Calculated properties

When PdNO₂F₆ (Cmmm) (at 1.5 GPa) is calculated with DFT (PBEsol), the mean density of states in a window of roughly ±0.2 eV centred on E_F is 0.616 states/eV per atom, the spin polarisation of the electronic states near the Fermi level is -58.30 % and the highest spin moment of any atom is 0.348 μ_B.
When Ti₂RhN (R3̄m) is calculated with r2SCAN+SOC, the mean density of states in a window of roughly ±0.2 eV centred on E_F is 0.770 states/eV per atom and the avg. Fermi velocity v_F is 3.119 10⁵ m/s.
When Ti₃NbGa₂N₂ (P3m1) is calculated with DFT (PBEsol), the mean density of states in a window of roughly ±0.2 eV centred on E_F is 0.485 states/eV per atom.
When TiRuGa (Imma) (on the lattice of ScRuGa) is calculated with r2SCAN meta-GGA, the mean density of states in a window of roughly ±0.2 eV centred on E_F is 1.137 states/eV per atom, the ħω_p (directional average) is 3.374 eV and the ρ × λ (directional average) is 11.42 10⁻¹⁶ Ω m².
We ran HSE06 hybrid DFT on TaW₂Ru (F4̄3m) and found that its mean density of states in a window of roughly ±0.2 eV centred on E_F is 0.529 states/eV per atom and its avg. Fermi velocity v_F is 4.794 10⁵ m/s.
When ZrV₂N (P4/nmm) is calculated with r2SCAN meta-GGA, the mean density of states in a window of roughly ±0.2 eV centred on E_F is 0.809 states/eV per atom.
We ran WC on Ti₃W₂Al (P4/mmm) and found that its mean density of states in a window of roughly ±0.2 eV centred on E_F is 0.931 states/eV per atom.
When VNb2N3 (Cm) is calculated with HSE06 hybrid DFT, the mean density of states in a window of roughly ±0.2 eV centred on E_F is 0.043 states/eV per atom.